DFT-HSE06 gives the barium gallium nitride Ba3Ga2N4 in Pnna a calculated direct band gap of 2.77 eV, a calculated band gap with SOC of 2.65 eV, a ρ_calc of 6.19 g/cm^3 and an energy relative to competing phases of -21 meV per atom. When it is measured, the density is 6.148 g/cm³ (orthorhombic, calculated from X-ray cell).
r2SCAN+rVV10 gives Al4SnSb2Te in I-42m a bulk elastic modulus of 53 GPa.
Boltzmann equation in r2SCAN gives the magnesium boride MgB4 in Pnma a wave-like tunneling fraction of the lattice thermal conductivity at 300 K from the Boltzmann transport equation with r2SCAN of 4.35 %, a max/min LTC anisotropy at 300 K (DFT-r2SCAN + BTE) of 1.68, a κ_lat along the lowest-conductivity axis (T = 300 K, r²SCAN) of 10.0 W/mK, a r2SCAN BTE mode-averaged phonon linewidth normalized by frequency at 300 K of 1.12 % and a BTE-calculated mean phonon thermal conductivity κph at 300 K using the r²SCAN functional of 12.98 W/mK.
strained cells' stresses (r2SCAN) predicts that ZnGaPS in R3m has a longitudinal modulus M passed to AMSET of 144 GPa.